Calculated properties

crystal	space group	case	theory	remark	result
rhombohedral BTO	-	B at an interstitial site (B<sub>i</sub>)	r²SCAN with HSE06 band edges	a lower state may be missing; a further charge may be stable	highest thermodynamically stable charge state 3 e; lowest stable defect charge state 1 e
hexagonal carbon	P6<sub>3</sub>/mmc	graphite-type, shear plane (0001), shear direction [2-1-10], all other σ<sub>ij</sub> = 0	rev-vdW-DF2	so low a stress is rough, and there may be a later peak	τ<sub>true</sub> at shear strain γ = 1.4% 0.06 GPa; τ<sub>true</sub> at shear strain γ = 3.5% 0.14 GPa; τ<sub>true</sub> at shear strain γ = 7% 0.23 GPa; τ<sub>true</sub> at shear strain γ = 8.8% 0.25 GPa; τ<sub>true</sub> at shear strain γ = 10.5% 0.24 GPa; τ<sub>true</sub> at shear strain γ = 14% 0.17 GPa
H-covered 4H-SiC(000-1)	-	reaction H* + H* → H2(g) (recombinative desorption) at two neighbouring top atoms (C-H and C-H), 0.98 nm² cell	r²SCAN+rVV10	this method missed its lab check on barriers; a spin crossing wasn't calculated; its electronic state is in doubt	E<sub>b</sub>,rev referenced to the adsorbed products 0.43 eV
tin incorporated substitutionally at one lattice site 4.0 Å into ferromagnetic cobalt from its (0001) surface	-	-	rev-vdW-DF2	this method missed its lab check on pure metals	substitution energy (Sn taken from solid α-Sn, Co returned to ferromagnetic solid Co) 0.79 eV
monoclinic zirconium dioxide	P2<sub>1</sub>/c	Ru<sub>i</sub> migration, path: the lowest for long-range travel along one line, charge +4	GGA-PBEsol	not checked against measurements	diffusion barrier 2.85 eV
formation of Mo(PF<sub>3</sub>)* and N* from MoN(PF<sub>3</sub>)* on the Mo/N-terminated β-Mo<sub>2</sub>N(001) slab	-	-	harmonic transition-state theory on optB88-vdW//rev-vdW-DF2	the same calculation in rev-vdW-DF2 missed its lab check on barriers	log10 of the forward rate constant in s⁻¹ at 200 °C 4.4; log10 of the forward rate constant in s⁻¹ at 300 °C 5.8; log10 of the forward rate constant in s⁻¹ at 400 °C 6.8; log10 of the reverse rate coefficient in s⁻¹ per surface site at 300 °C, for unit coverages of the reacting species 7.8
In-Ga-Zn oxide (amorphous, 1:1:2 metal atomic ratio)	-	Zn atom (with a share of the trapped electrons; neighbours O at 1.97, 2.01 and 2.11 Å; nearest metal Ga at 2.57 Å; 3.63 Å from the defect) at interstitial H (charge -1; as a hydroxyl; nearest metals Zn at 2.4 Å, Zn at 2.5 Å, In at 2.7 Å, Zn at 2.8 Å and Zn at 3.3 Å)	r²SCAN	such values missed their lab check; a learned potential made the glass; metals trap two of the electrons, and in HSE06 such forms are almost never as stable as charge +1; includes a lasting rearrangement of the glass	electric quadrupole interaction constant C_Q(⁶⁷Zn) -14.6 MHz; asymmetry parameter η of the electric field gradient tensor 0.76
V_O near the a-HfO<sub>2</sub>/a-In<sub>3</sub>GaZn<sub>2</sub>O<sub>8</sub> interface	-	0.7 Å deep in the a-In<sub>3</sub>GaZn<sub>2</sub>O<sub>8</sub> layer measured from interface 2, bonded to 1 Hf and 3 In	HISS	one site in one model; one charge is only metastable; the glass itself may hold the carrier; not converged with the cell's size; a lower structure may be missing; the same calculation in HSE06 missed its lab check	(+2/+1) charge transition level above the VBM of amorphous In<sub>3</sub>GaZn<sub>2</sub>O<sub>8</sub> 3.59 eV